| Compound | System | Method | Remark | Shift in Hf 4f core-electron binding energy (CEBE) on going from HfF$_4$ gas (vacuum-level zero) to the solid (Fermi-level zero) [eV] |
|---|---|---|---|---|
| MIM structure with a monoclinic HfO$_2$(010) dielectric and TiN(001) electrodes | Hf atom (bonded to 6 O at 2.04 to 2.37 Å and 1 N at 2.63 Å; 2.3 Å from the defect's centre; 2.7 Å into the monoclinic HfO2(010) from the electrode's outer plane) at an O vacancy (2.2 Å into the monoclinic HfO2(010) from the electrode's outer plane) in a stack | r²SCAN ΔSCF | atoms' shifts narrowly missed their lab check; one small model of the interface; the stack has a lower, rebuilt form; a final state screened by an electron from the metal, up to 1 eV under the poorly screened one; the oxide's binding energies are probably too high | -8.23 |